crystal & space group & system & method & remark & result \\
\hline
SiCl$_{4}$ on the GaAs(100) 2×2 reconstruction, As-dimer terminated, one H per dimer & - & coverage 0.78 per nm², intact & r2SCAN+rVV10 & - & shortest adsorbate-surface Cl(ads)···As(surf) contact (non-bonded) 3.66 Å; largest change in Si-Cl bond length on adsorption 0.007 Å \\
aqueous equilibrium [Sr(H2O)9]²⁺ + C2H4O7P2⁴⁻ ⇌ [Sr(C2H4O7P2)(H2O)5]²⁻ + 4 H2O & - & ligand, in any protonation state: 1-hydroxyethane-1,1-diphosphonate & PBE0-D3(BJ)/SMD//B3LYP-D4 with no outer waters & the same calculation in ωB97M-V/SMD missed its lab check; the method's mean absolute error on like measurements is 8.8 log units & log10 of the stability constant at 25 °C 20.4 \\
amorphous In-Ga mixed oxide with a molar In-to-Ga ratio of 3:1 & - & In atom (neighbours O at 2.08, 2.08, 2.14, 2.18 and 2.29 Å; nearest metal In at 3.11 Å; 3.27 Å from the defect) at an O vacancy holding one H (charge 0; as H on metal; the missing O was bonded to 4 In; nearest metals In at 1.9 Å, In at 2.0 Å, In at 2.4 Å, In at 3.8 Å and In at 3.8 Å) & HSE06 on r2SCAN geometries & a learned potential made the glass; it may ionize in a larger cell; this form is never the stable one in HSE06 & s-like net spin within the atom's PAW radius 0.006 electrons; atomic p spin population (PAW sphere) 0.004 electrons; d-orbital spin population in the atom's PAW sphere 0.001 electrons \\
wurtzite-type AlN with boron substituted on 8.33% and lutetium on 8.33% of the cation sites & - & stress-free, one quasi-random Al40B4Lu4N48 cell & DFT (PBEsol) & - & ε$_{11}$^S (static, ⊥ c) 9.40; ε$_{∥}$(0) for E ∥ c at fixed strain 11.09 \\
a-InGaZnO$_{4}$ obtained at a quenching rate of 3 K ps⁻¹ & - & Zn atom (bonded to 4 O; 3.23 Å from the defect) at an O vacancy holding one H (charge -1; as H on metal; the missing O was bonded to 3 In; nearest metals In at 1.6 Å, In at 2.1 Å, In at 2.2 Å, Ga at 2.9 Å and Ga at 3.5 Å) & LAK on r2SCAN geometries & such values missed their lab check; a learned potential made the glass; metals trap two of the electrons, and in HSE06 such forms are almost never as stable as charge +1 & ⁶⁷Zn quadrupole coupling constant (C_Q) -27.1 MHz \\
AlCpI adsorbed on Al/Rh-terminated RhAl(110) & - & - & rev-vdW-DF2 & this method missed its lab check; some starts fell apart, so it may be short-lived & energy of formation from Al(s), CH$_{4}$(g), HI(g) and H$_{2}$(g) 2.20 eV \\
4H-SiC & No. 186 & B$_\text{i}$, 4H polytype, charge 0, spin 1/2, about Cs symmetry, nucleus: Si with 4 C at 1.86 to 1.90 Å, 4.38 Å from the atom with the most spin, mean of 2 alike & HSE06 hybrid DFT & this charge is never the stable one & Voronoi atomic spin population ρ 0.008 electrons; spin-up minus spin-down s occupation in the atom's PAW sphere 0.002 electrons; PAW-sphere p spin population of the atom 0.003 electrons \\
the reaction CHCOH* → CCOH* + H* on Ir(211) & - & - & RPBE//rev-vdW-DF2 & - & reaction barrier measured from the adsorbed reactant 0.57 eV; transition-state energy referenced to the vapor-phase reactant -2.49 eV \\